Hf2KSbS6 [C2/m, monoclinic], temperature: 600, bands: hse06, doping: 21
functional: Boltzmann transport with scattering in proportion to the density of states (r2SCAN's bands fitted to HSE06's, with spin-orbit coupling)
thermopower at 600 K for electron doping of 10²¹ cm⁻³ in the DOS scattering model: -135 μV/K
thermoelectric power for 10²¹ holes/cm³ at 600 K assuming a relaxation time inversely proportional to the density of states: 143 μV/K

CoGeTe [Pbca, orthorhombic], temperature: 600, bands: hse06, doping: 21
functional: Boltzmann transport with scattering in proportion to the density of states (r2SCAN's bands fitted to HSE06's, with spin-orbit coupling)
thermopower at 600 K for electron doping of 10²¹ cm⁻³ in the DOS scattering model: -22 μV/K
thermoelectric power for 10²¹ holes/cm³ at 600 K assuming a relaxation time inversely proportional to the density of states: 7 μV/K

Sc4O4Se3 [Amm2, orthorhombic]
functional: Boltzmann transport with scattering in proportion to the density of states (r2SCAN's bands fitted to HSE06's, with spin-orbit coupling)
thermopower at 600 K for electron doping of 10²¹ cm⁻³ in the DOS scattering model: -26 μV/K
thermoelectric power for 10²¹ holes/cm³ at 600 K assuming a relaxation time inversely proportional to the density of states: 47 μV/K

α-Li3N
functional: Boltzmann transport with scattering in proportion to the density of states (r2SCAN's bands fitted to HSE06's, with spin-orbit coupling)
thermopower at 600 K for electron doping of 10²¹ cm⁻³ in the DOS scattering model: -35 μV/K
thermoelectric power for 10²¹ holes/cm³ at 600 K assuming a relaxation time inversely proportional to the density of states: 97 μV/K

Sc2O2Se [I4/mmm, tetragonal], temperature: 600, bands: hse06, doping: 21
functional: Boltzmann transport with scattering in proportion to the density of states (r2SCAN's bands fitted to HSE06's, with spin-orbit coupling)
thermopower at 600 K for electron doping of 10²¹ cm⁻³ in the DOS scattering model: -107 μV/K
thermoelectric power for 10²¹ holes/cm³ at 600 K assuming a relaxation time inversely proportional to the density of states: 98 μV/K

PdO2 [Pnnm, orthorhombic], temperature: 600, bands: hse06, doping: 21
functional: Boltzmann transport with scattering in proportion to the density of states (r2SCAN's bands fitted to HSE06's, with spin-orbit coupling)
thermopower at 600 K for electron doping of 10²¹ cm⁻³ in the DOS scattering model: -126 μV/K
thermoelectric power for 10²¹ holes/cm³ at 600 K assuming a relaxation time inversely proportional to the density of states: 90 μV/K